DFT results

crystal	system	method	remark	incorporation energy E_inc, negative for favourable incorporation [eV]
clean (110)-oriented GaAs surface	reaction Te (adatom) + As (top layer) → Te (top layer) + As (adatom) (incorporation of an adatom), 1.35 nm² cell	ωB97M-V//r2SCAN+rVV10	not checked against measurements	0.21
clean Ge(001) 2×1	reaction Bi (adatom) + Ge (top layer) → Bi (top layer) + Ge (adatom) (incorporation of an adatom), 2.56 nm² cell	rev-vdW-DF2//r2SCAN+rVV10	not checked against measurements	-0.25